Simulation summary

formula	space group	functional	result
Ca2FeAlO5	Ima2	r2SCAN+U	separation of the two highest valence bands in the VBM spin channel 1.05 eV
K3Fe2(PO4)3	C2/c, #15	r2SCAN+U	separation of the two highest valence bands in the VBM spin channel 0.00 eV
SrMg30FeO32	P4/mmm	r2SCAN+U	separation of the two highest valence bands in the VBM spin channel 2.10 eV; separation of the valence-band edges of the two spin channels 0.35 eV
AcFe2PaO8	I-4m2, #119	r2SCAN+U	separation of the two highest valence bands in the VBM spin channel 0.16 eV
Gd(OH)3	P6_3/m, #176	DFT-r2SCAN	separation of the two highest valence bands in the VBM spin channel 0.56 eV
FrKF4	C2/c, #15	DFT-r2SCAN	separation of the two highest valence bands in the VBM spin channel 0.00 eV
Li2CoGeO4	Pc, #7	r2SCAN+U	separation of the two highest valence bands in the VBM spin channel 0.00 eV
CaCuF6	C2/m, #12	DFT-r2SCAN	separation of the two highest valence bands in the VBM spin channel 0.41 eV